Simulation summary

Within RPBE//rev-vdW-DF2, the dissociation of adsorbed O2 into 2 O adatoms on Ir(111) with CH2CHCH2 preadsorbed at 2.9 nm⁻² (1.03 nm² cell) is found to have an activation barrier relative to the adsorbed reactant of 0.11 eV, a transition-state energy relative to the separately adsorbed products of 2.24 eV and a coverage-induced shift of the transition-state energy from its clean-surface value, both relative to the gas phase of 0.00 eV. *CHCHCHO → *CHCHCO + *H over Cu(111) was studied in rev-vdW-DF2 (remark: this method missed its lab check), where its activation barrier relative to the adsorbed reactant equals 0.88 eV. Within optB88-vdW//rev-vdW-DF2, SiBrI* → SiBr* + I* on C49 TiSi2(021) (Si-terminated, a < c < b setting) (remark: the same calculation in rev-vdW-DF2 missed its lab check; the saddle has no imaginary mode on a rigid slab) is found to have an activation barrier relative to the adsorbed reactant of 0.00 eV. the reaction Mo(cyclo[C(CHCH3)CHCHCHCHCH])(PhEt)* → Mo(PhEt)* + cyclo[C(CHCH3)CHCHCHCHCH]* on Mo(111) (PhEt: ethylbenzene) was studied in optB88-vdW//rev-vdW-DF2 (remark: the same calculation in rev-vdW-DF2 missed its lab check; the barrier may be too low, as DFT didn't follow the whole path), where its activation barrier relative to the adsorbed reactant equals 0.43 eV.